{"compound": "substitutional nitrogen impurity (N_O) in amorphous In-Ga-Zn-O of composition In:Ga:Zn = 2:1:2", "system": "parent site O, CN = 3: Zn (1.98 Å), In (2.08 Å), In (2.09 Å)", "method": "HISS", "remark": "a learned potential made the glass; not checked against measurements, and a related check on crystals missed; a single hole may be bound too weakly; one site in one model", "(0/+) level's depth below the conduction band minimum [eV]": 1.45, "(−/0) level's depth below the conduction band minimum [eV]": 0.82, "(0/+) level relative to the valence band maximum [eV]": 1.69, "(−/0) level relative to the valence band maximum [eV]": 2.32}
{"compound": "self-trapped holes (a peroxide at charge +2) in amorphous In-Zn oxide (In:Zn = 1:3)", "system": "on atoms within a few Å of an O site at the top of the valence band, originally bonded to Zn at 1.91 Å, Zn at 1.93 Å, Zn at 1.97 Å, Zn at 2.18 Å", "method": "r2SCAN", "remark": "a learned potential made the glass; not checked against measurements, and a related check on crystals missed; one site in one model; the holes would rather be in the valence band", "(0/2+) level's depth below the conduction band minimum [eV]": 0.97, "(0/2+) level relative to the valence band maximum [eV]": -0.01}
{"compound": "F on O's site in amorphous InGaZnO4 of low density (5.53 g/cm³)", "system": "at an O site originally bonded to Ga at 1.87 Å, In at 2.11 Å, In at 2.24 Å, In at 2.42 Å", "method": "HSE06 (relaxed in HSE06)", "remark": "a learned potential made the glass; not checked against measurements; one site in one model; includes a lasting rearrangement of the glass", "(−/+) level's depth below the conduction band minimum [eV]": -0.90}
{"compound": "substitutional N on the O site in amorphous In-Zn-O (In:Zn = 1:1)", "system": "at an O position whose bonds to In were 2.08, 2.09, 2.26 and 2.33 Å long before the defect was created", "method": "HISS", "remark": "a learned potential made the glass; not checked against measurements, and a related check on crystals missed; one site in one model; includes a lasting rearrangement of the glass", "(−/+) level's depth below the conduction band minimum [eV]": 1.04, "(−/+) level relative to the valence band maximum [eV]": 1.80}
{"compound": "substitutional fluorine impurity (F_O) in amorphous In-Ga-Zn-O of composition In:Ga:Zn = 3:1:2", "system": "at an O position whose bonds to In were 2.10, 2.18, 2.21 and 2.27 Å long before the defect was created", "method": "r2SCAN", "remark": "a learned potential made the glass; not checked against measurements; one site in one model; in a larger cell the conduction band may take its electrons; includes a lasting rearrangement of the glass", "(−/+) level's depth below the conduction band minimum [eV]": -1.47}
{"compound": "V_O defect in amorphous In-Ga-Zn oxide, In/Ga/Zn = 1/1/2", "system": "162-atom model no. 6", "method": "HSE06", "remark": "a learned potential made the glass; not checked against measurements; the RPA puts such levels lower in energy", "thermodynamic (+2/0) level measured downwards from the conduction band minimum, with the site optimized separately for each charge state [eV]": -0.01}
{"compound": "oxygen vacancy in amorphous mixed Ga–Zn oxide, metal ratio Ga:Zn = 1:1", "system": "162-atom model no. 6", "method": "DD-PBE0", "remark": "a learned potential made the glass; not checked against measurements", "thermodynamic (+2/0) level measured downwards from the conduction band minimum, with the site optimized separately for each charge state [eV]": 0.86}
{"compound": "interstitial O in amorphous In-Ga-Zn-O with an In:Ga:Zn atomic ratio of 5:1:6", "system": "at a site where it rests at charge 0 as a peroxide ion, with O bonded to Zn at 2.05 Å, Zn at 2.16 Å, In at 2.22 Å, and O bonded to Zn at 1.94 Å, Zn at 2.24 Å, In at 2.32 Å, Zn at 2.46 Å", "method": "DD-PBE0", "remark": "a learned potential made the glass; not checked against measurements, and a related check on crystals missed; one site in one model", "(2−/0) level's depth below the conduction band minimum [eV]": 1.01, "(2−/0) level relative to the valence band maximum [eV]": 1.85}